Calculated properties

LDA run on cubic Zn2Ge (Fm-3m) finished: density of states within about 0.2 eV of the Fermi level = 0.206 states/eV per atom, mean Fermi velocity = 10.59 10⁵ m/s, shear modulus (Hill average) = 14.41 GPa, Young's modulus (Hill average) = 40.77 GPa, elastic constant C11 = 91.37 GPa, elastic constant C12 = 73.82 GPa